PrHo3S6 in P21/m, F substitutional on S, 2e site, x = 0.48, y = 0.25, z = 0.11, in the growth limit that most favours the defect; r2SCAN with HSE06 band edges (remark: further charges may be stable); charge-state +1 formation energy (E$_{F}$ at the VB maximum) -1.25 eV; charge-state 0 formation energy (E$_{F}$ at the VB maximum) 0.50 eV
GaNO$_{2}$Zn$_{2}$ (1 0 0) surface in Cmc2$_{1}$, outermost layer ZnO, subsurface GaN; DFT (r2SCAN); tensile surface stress τ averaged over in-plane directions -1.1 N/m
CaAl2Si2-type As$_{2}$BaCd$_{2}$ (10$\bar{1}$2) surface in P$\bar{3}$m1, outermost layer As, subsurface Cd, from the bulk band edges; r2SCAN+rVV10; electron affinity χ 3.5 eV
AlGa$_{3}$Sb$_{4}$ in P$\bar{4}$3m, neutral gallium vacancy, Ga-rich; r2SCAN+rVV10; unrelaxed formation energy E$_{f}$ 2.88 eV